DFT results

compound, system, functional, remark, result
gas-phase reaction MoF6 + cyclo[NHSiH2NHSiH2] → Mo(NHSiH2NHSiH2F)F5, second reactant: a molecular model of a silazane ring of two Si; surface modeled: silicon nitride, PBE0-D3(BJ)//ωB97X-D3(BJ), not checked against measurements; a structure keeps a stray imaginary mode, H(products) − H(reactants) at 298 K -156.7 kJ mol⁻¹
the gas-phase reaction Al(N(CH3)2)3 → Al(N(CH3)2)2 + N(CH3)2, -, ωB97M-V//PBE0-D3(BJ), not checked against measurements, 298 K enthalpy of reaction 397.7 kJ mol⁻¹
gas-phase reaction IrBr3 + NH3 → IrBr2(NH2) + HBr, -, r²SCAN-D4//PBE0-D3(BJ), not checked against measurements; a ground state's spin is unsure, "molar enthalpy of reaction, Δ_rH_m, at 298 K 28.1 kJ mol⁻¹"
gas-phase reaction CH3NNH → CH3 + NHN, -, PBE0-D3(BJ), -, 298 K enthalpy of reaction 211.6 kJ mol⁻¹; reaction entropy at 298 K and 1 bar 161 J/(mol K)
gas-phase reaction cyclo[CH(SiI3)CHCHCHCH] → cyclo[CH(SiI2)CHCHCHCH] + I, -, r²SCAN-D4//PBE0-D3(BJ), not checked against measurements, 298 K enthalpy of reaction 273.0 kJ mol⁻¹
gas-phase ligand-exchange reaction AlF3 + BH3 → AlHF2 + BH2F, -, ωB97M-V//ωB97X-D3(BJ), not checked against measurements, H(products) − H(reactants) at 298 K 13.1 kJ mol⁻¹; reaction free energy ΔG at 100 °C and 1 bar 5.2 kJ mol⁻¹; reaction free energy ΔG at 200 °C and 1 bar 3.2 kJ mol⁻¹; reaction free energy ΔG at 300 °C and 1 bar 1.3 kJ mol⁻¹; reaction free energy ΔG at 400 °C and 1 bar -0.6 kJ mol⁻¹
gas-phase reaction CH3CH(CH3)NHCCH → CH3CHCH3 + CHCNH, -, PBE0-D3(BJ), not checked against measurements, 298 K enthalpy of reaction 265.4 kJ mol⁻¹; reaction entropy at 298 K and 1 bar 191 J/(mol K)
gas-phase ligand-exchange reaction Ta(CH3)3Cl2 + SiH2Cl2 → Ta(CH3)2Cl3 + SiH2ClCH3, -, PW6B95-D3(BJ)//ωB97X-D3(BJ), not checked against measurements, H(products) − H(reactants) at 298 K -69.8 kJ mol⁻¹
gas-phase reaction In(NEt2)3 + H2S → In(NEt2)2(SH) + HNEt2, -, PBE0-D3(BJ), not checked against measurements, "molar enthalpy of reaction, Δ_rH_m, at 298 K -89.9 kJ mol⁻¹; reaction entropy at 298 K and 1 bar 36 J/(mol K)"
the gas-phase reaction SeH(OiPr) → SeH(OH) + propene, -, ωB97M(2)//PBE0-D3(BJ), not checked against measurements, "molar enthalpy of reaction, Δ_rH_m, at 298 K 75.8 kJ mol⁻¹"
gas-phase reaction between RuOF4 and atomic H yielding RuOF3 and HF by abstraction, -, PW6B95-D3(BJ)//ωB97X-D3(BJ), the same calculation in ωB97M-V missed its lab check on transition metals' reaction enthalpies, H(products) − H(reactants) at 298 K -283.2 kJ mol⁻¹
gas-phase ligand-exchange reaction WOF4 + BH3 → WH(O)F3 + BH2F, -, CCSD(T)//ωB97X-D3(BJ), not checked against measurements, H(products) − H(reactants) at 298 K -16.2 kJ mol⁻¹
gas-phase ligand-exchange reaction TiCl4 + Zn(C2H5)2 → Ti(C2H5)Cl3 + Zn(C2H5)Cl, -, PBE0-D3(BJ)//ωB97X-D3(BJ), not checked against measurements, H(products) − H(reactants) at 298 K -20.7 kJ mol⁻¹
gas-phase reaction Ir(EtCp)(cod) → Ir(cod) + EtCp, "cod: 1,5-cyclooctadiene", rev-vdW-DF2//PBE0-D3(BJ), not checked against measurements, 298 K enthalpy of reaction 438.4 kJ mol⁻¹
gas-phase reaction Hf(CH3)2Cp2 → HfCp2 + C2H6, -, ωB97M(2)//PBE0-D3(BJ), not checked against measurements; a ground state's spin is unsure, 298 K enthalpy of reaction 227.9 kJ mol⁻¹
gas-phase reaction SnMe3(iPr) → SnHMe3 + propene, -, ωB97M-V//PBE0-D3(BJ), not checked against measurements, "molar enthalpy of reaction, Δ_rH_m, at 298 K 92.2 kJ mol⁻¹; ΔG (298 K, 1 bar) 45 kJ mol⁻¹; ΔG (500 K, 1 bar) 10 kJ mol⁻¹; ΔG (700 K, 1 bar) -24 kJ mol⁻¹"